Simulation summary

* LaScIr2Ga2 in P-3m1: r2SCAN mean atomic volume 19.6 Å³/atom
* MgMn2GaO6 in P1: r²SCAN+U mean atomic volume 9.8 Å³/atom